| crystal | symmetry | functional | result |
|---|---|---|---|
| C$_{16}$H$_{16}$BrNO$_5$ | P2$_1$ | r2SCAN+rVV10 | nitrogen electric field gradient (V$_{zz}$) 9.76 ×10²¹ V/m²; η of the EFG at N 0.83; modulus of the nitrogen nuclear quadrupole coupling e²Qq/h 4.82 MHz; maximum nitrogen nuclear quadrupole resonance (NQR) frequency 4.62 MHz; bromine electric field gradient (V$_{zz}$) 71.9 ×10²¹ V/m²; η of the EFG at Br 0.09 |
| Ga$_2$PtRh | P4/mmm | r²SCAN | rhodium electric field gradient (V$_{zz}$) 3.25 ×10²¹ V/m²; η of the EFG at Rh 0.00; gallium electric field gradient (V$_{zz}$) -3.49 ×10²¹ V/m²; η of the EFG at Ga 0.36; modulus of the gallium nuclear quadrupole coupling e²Qq/h 14.4 MHz; maximum gallium nuclear quadrupole resonance (NQR) frequency 7.36 MHz |
| CoSSe | P2$_1$3 | r²SCAN | sulfur electric field gradient (V$_{zz}$) 15.3 ×10²¹ V/m²; η of the EFG at S 0.00; modulus of the sulfur nuclear quadrupole coupling e²Qq/h 25.7 MHz; maximum sulfur nuclear quadrupole resonance (NQR) frequency 12.8 MHz |
| InScTiZr | P4/nmm | r²SCAN | indium electric field gradient (V$_{zz}$) 6.71 ×10²¹ V/m²; η of the EFG at In 0.04; modulus of the indium nuclear quadrupole coupling e²Qq/h 125 MHz; maximum indium nuclear quadrupole resonance (NQR) frequency 20.9 MHz |
| AcGeIrO$_6$ | P$\bar{3}$1c | r²SCAN | oxygen electric field gradient (V$_{zz}$) 7.11 ×10²¹ V/m²; η of the EFG at O 0.84; modulus of the oxygen nuclear quadrupole coupling e²Qq/h 4.40 MHz; maximum oxygen nuclear quadrupole resonance (NQR) frequency 1.20 MHz |
| Sc2Zn6Si3 | P-62m | r²SCAN | scandium electric field gradient (V$_{zz}$) -1.24 ×10²¹ V/m²; η of the EFG at Sc 0.00; modulus of the scandium nuclear quadrupole coupling e²Qq/h 6.59 MHz; maximum scandium nuclear quadrupole resonance (NQR) frequency 1.41 MHz; silicon electric field gradient (V$_{zz}$) 0.86 ×10²¹ V/m²; η of the EFG at Si 0.85 |
| Ag$_2$Ba$_2$O$_2$Se$_2$Zn | Cmce | r²SCAN | silver electric field gradient (V$_{zz}$) -1.34 ×10²¹ V/m²; η of the EFG at Ag 0.06; barium electric field gradient (V$_{zz}$) 1.65 ×10²¹ V/m²; η of the EFG at Ba 0.00; modulus of the barium nuclear quadrupole coupling e²Qq/h 9.40 MHz; maximum barium nuclear quadrupole resonance (NQR) frequency 4.70 MHz |
| CsRuH2Cl8 | C2/m | r2SCAN+rVV10 | cesium electric field gradient (V$_{zz}$) 6.54 ×10²¹ V/m²; η of the EFG at Cs 0.85; modulus of the cesium nuclear quadrupole coupling e²Qq/h 0.542 MHz; maximum cesium nuclear quadrupole resonance (NQR) frequency 0.107 MHz; ruthenium electric field gradient (V$_{zz}$) 1.37 ×10²¹ V/m²; η of the EFG at Ru 0.37 |
| AlCa$_3$Mg$_2$ | P4/mmm | r²SCAN | magnesium electric field gradient (V$_{zz}$) 0.14 ×10²¹ V/m²; η of the EFG at Mg 0.00; modulus of the magnesium nuclear quadrupole coupling e²Qq/h 0.655 MHz; maximum magnesium nuclear quadrupole resonance (NQR) frequency 0.196 MHz; aluminum electric field gradient (V$_{zz}$) -0.76 ×10²¹ V/m²; η of the EFG at Al 0.00 |
| LiPaS$_4$Zr | Imma | r²SCAN | lithium electric field gradient (V$_{zz}$) -0.03 ×10²¹ V/m²; zirconium electric field gradient (V$_{zz}$) 2.70 ×10²¹ V/m²; η of the EFG at Zr 0.13; modulus of the zirconium nuclear quadrupole coupling e²Qq/h 11.5 MHz; maximum zirconium nuclear quadrupole resonance (NQR) frequency 3.43 MHz |
| CuF$_5$Zn | C2/c | r²SCAN | copper electric field gradient (V$_{zz}$) 5.01 ×10²¹ V/m²; η of the EFG at Cu 0.29; modulus of the copper nuclear quadrupole coupling e²Qq/h 26.7 MHz; maximum copper nuclear quadrupole resonance (NQR) frequency 13.5 MHz; zinc electric field gradient (V$_{zz}$) -5.54 ×10²¹ V/m²; η of the EFG at Zn 0.39 |
| Co$_2$GeY$_5$ | I4/mcm | r²SCAN | cobalt electric field gradient (V$_{zz}$) 1.40 ×10²¹ V/m²; η of the EFG at Co 0.55; modulus of the cobalt nuclear quadrupole coupling e²Qq/h 14.2 MHz; maximum cobalt nuclear quadrupole resonance (NQR) frequency 2.94 MHz; germanium electric field gradient (V$_{zz}$) 2.25 ×10²¹ V/m²; η of the EFG at Ge 0.04 |
| Ba3Cu4Al2 | C2/m | r²SCAN | aluminum electric field gradient (V$_{zz}$) 2.20 ×10²¹ V/m²; η of the EFG at Al 0.49; modulus of the aluminum nuclear quadrupole coupling e²Qq/h 7.79 MHz; maximum aluminum nuclear quadrupole resonance (NQR) frequency 2.24 MHz |
| Y4N2Te2Se | C2/m | r²SCAN | nitrogen electric field gradient (V$_{zz}$) -1.51 ×10²¹ V/m²; η of the EFG at N 0.18; modulus of the nitrogen nuclear quadrupole coupling e²Qq/h 0.748 MHz; maximum nitrogen nuclear quadrupole resonance (NQR) frequency 0.594 MHz; tellurium electric field gradient (V$_{zz}$) 1.84 ×10²¹ V/m²; η of the EFG at Te 0.18 |
| CsGeBr2F | Cm | r2SCAN+rVV10 | fluorine electric field gradient (V$_{zz}$) 10.5 ×10²¹ V/m²; η of the EFG at F 0.01 |
| Ge$_3$N$_3$Ta$_2$V$_4$ | C2/c | r²SCAN | tantalum electric field gradient (V$_{zz}$) -1.85 ×10²¹ V/m²; η of the EFG at Ta 0.53; modulus of the tantalum nuclear quadrupole coupling e²Qq/h 142 MHz; maximum tantalum nuclear quadrupole resonance (NQR) frequency 29.5 MHz |
| Mg3Pt12Bi | P4/mmm | r²SCAN | bismuth electric field gradient (V$_{zz}$) 20.6 ×10²¹ V/m²; η of the EFG at Bi 0.00; modulus of the bismuth nuclear quadrupole coupling e²Qq/h 210 MHz; maximum bismuth nuclear quadrupole resonance (NQR) frequency 35.0 MHz |
| Bi$_3$La$_6$Sb$_2$Se | C2/m | r2SCAN+rVV10 | antimony electric field gradient (V$_{zz}$) 1.16 ×10²¹ V/m²; η of the EFG at Sb 0.72; modulus of the antimony nuclear quadrupole coupling e²Qq/h 15.2 MHz; maximum antimony nuclear quadrupole resonance (NQR) frequency 4.22 MHz; selenium electric field gradient (V$_{zz}$) 1.92 ×10²¹ V/m²; η of the EFG at Se 0.48 |
| AgCl$_6$Cs$_2$H | P4$_2$/mnm | r2SCAN+rVV10 | cesium electric field gradient (V$_{zz}$) 0.70 ×10²¹ V/m²; η of the EFG at Cs 0.13; modulus of the cesium nuclear quadrupole coupling e²Qq/h 0.058 MHz; maximum cesium nuclear quadrupole resonance (NQR) frequency 0.012 MHz; silver electric field gradient (V$_{zz}$) -3.23 ×10²¹ V/m²; η of the EFG at Ag 0.50 |
| NaAlAs2O7 | P21/c | r²SCAN | sodium electric field gradient (V$_{zz}$) -1.45 ×10²¹ V/m²; η of the EFG at Na 0.97; modulus of the sodium nuclear quadrupole coupling e²Qq/h 3.63 MHz; maximum sodium nuclear quadrupole resonance (NQR) frequency 2.08 MHz; aluminum electric field gradient (V$_{zz}$) 0.64 ×10²¹ V/m²; η of the EFG at Al 0.71 |
| CaCu2F8 | I422 | r²SCAN | calcium electric field gradient (V$_{zz}$) 0.35 ×10²¹ V/m²; η of the EFG at Ca 0.00; modulus of the calcium nuclear quadrupole coupling e²Qq/h 0.341 MHz; maximum calcium nuclear quadrupole resonance (NQR) frequency 0.073 MHz; copper electric field gradient (V$_{zz}$) -24.2 ×10²¹ V/m²; η of the EFG at Cu 0.03 |
| Ge$_2$MnRhY | I$\bar{4}$m2 | r²SCAN | rhodium electric field gradient (V$_{zz}$) 2.02 ×10²¹ V/m²; η of the EFG at Rh 0.22; germanium electric field gradient (V$_{zz}$) 5.55 ×10²¹ V/m²; η of the EFG at Ge 0.90; modulus of the germanium nuclear quadrupole coupling e²Qq/h 26.3 MHz; maximum germanium nuclear quadrupole resonance (NQR) frequency 4.08 MHz |
| LaHfNi2Si2 | P-3m1 | r²SCAN | silicon electric field gradient (V$_{zz}$) 2.68 ×10²¹ V/m²; η of the EFG at Si 0.00 |
| Br$_2$I$_2$SeTl$_6$ | C2/m | r2SCAN+rVV10 | bromine electric field gradient (V$_{zz}$) -6.56 ×10²¹ V/m²; η of the EFG at Br 0.19; modulus of the bromine nuclear quadrupole coupling e²Qq/h 48.9 MHz; maximum bromine nuclear quadrupole resonance (NQR) frequency 24.6 MHz |